First-principles data

crystal, symmetry, system, method, remark, result
ZnInGaO₄, "R3m, #160", "Ca-for-In substitution (CaIn), single-mode RTA at T = 300 K, ordered approximant, net defect charge -1 e, 1×10²⁶ defects/m³, e-ph scattering omitted", HSE06 (partly with r2SCAN force constants) + T-matrix and Boltzmann transport, "the same calculation in r2SCAN missed its lab check on dopants that give free carriers; the defect's scattering is probably a little low; the real, disordered material conducts heat much less well", phonon frequency at 50% thermal conductivity accumulation 1.7 THz; phonon mean free path at 50% cumulative thermal conductivity 180 nm
an O vacancy with 2 N in place of 2 O beside it near the interface of amorphous Al2O3 on amorphous InGaZnO4, -, 2.4 Å into the amorphous InGaZnO4 from interface 1, HISS, one site in one model; the glass itself may hold the carrier; a nearby site is lower; a lower state of another sort isn't counted; the defect moves or rebonds away from this site; includes a wider rearrangement of the stack; the same calculation in HSE06 missed its lab check, (+4/+3) charge transition level above the VBM of amorphous InGaZnO₄ 2.71 eV; (+4/0) charge transition level above the VBM of amorphous InGaZnO₄ 2.90 eV; (+3/0) charge transition level above the VBM of amorphous InGaZnO₄ 2.97 eV
amorphous SiO2 with 4.1 OH per nm², -, "band of the antisymmetric C-H stretch of CH3 bonded to Si (4 modes per cell) at the reacting site after the step O-H* + SiMe3(NMe2) → O-SiMe2(NMe2)* + CH4, 1.5 nm² cell", GGA-PBEsol, "not checked against measurements; one small patch, and a learned potential made the glass; the product may have lower forms", absolute IR intensity A per cell (E-field perpendicular to the surface) 5.0 km/mol
Si(100) 2×1 with both atoms of every dimer bearing one H, -, "etch step (*Si)SiH3 + *Si-H → *Si-*Si + SiH4(g), where the two that stay were already bonded before the step (SiH4 leaving, with a neighbour's H; once the site has reacted with 2 H2), 1.18 nm² surface cell", HSE06-D3(BJ)//r2SCAN+rVV10 with a ωB97M-V cluster correction, r2SCAN+rVV10 missed its lab check on desorption, ΔE_r for forming the separated products 1.90 eV
monoclinic HfO₂, -, "Nb-for-Hf substitution adjacent to a missing O atom (NbHf–VO), at the O site with 3 Hf neighbors (average distance 2.08 Å), spin moment 0 μB in the +3 charge state and 1 μB in the +2 charge state", r²SCAN, "the pair isn't bound at some charges; the host also self-traps holes; such barriers missed their lab check, and real ones can be far lower", "classical h⁺ capture barrier (CCD curve crossing, q_initial = +2) 0.43 eV; Marcus barrier for valence-band hole capture by the +2 charge state 0.36 eV"
O guest atom in an interstitial hole of the asymmetric 86° (8 -9 1 5)/(4 -3 -1 -15) grain boundary of A3 (hcp) Ru, -, "site 89 of 143, sorted from most to least stable with an ML potential, 0.97 solute atoms nm⁻²", RPBE, not checked against measurements; may depend on the cell's size, segregation energy relative to the most stable bulk Ru site (negative = bound) -0.77 eV
β-Si₃N₄, -, "Fe-for-Si substitution (FeSi), M_tot = 4 μ_B at q = 0, M_tot = 5 μ_B at q = -1", DD-r2SCAN, "the spin is unsure; may be a broken-symmetry spin state; from an extrapolated curve; such barriers missed their lab check, and real ones can be far lower", "classical h⁺ capture barrier (CCD curve crossing, q_initial = -1) 0.12 eV"
bare RuAl(110), -, "surface Al atom (bonded to 6 Ru and 4 Al, and to Ru of the adsorbate; level with the adsorbate-free surface's top heavy atom; one of 2 alike) beside reacted (benzene)(1,3-cyclohexadiene)ruthenium (split into C12H13Ru (on Al and Ru) and H (on Ru)), coverage 1.00 per nm²", r2SCAN on r2SCAN+rVV10 geometries, other products may be lower, "ground-state partial charge on Al from Bader analysis 1.88 e; final-state Bader charge of Al, including the core-hole charge 0.44 e; full span of initial-state Al 2p3/2 XPS shifts within the set of like atoms (highest − lowest) 0.23 eV"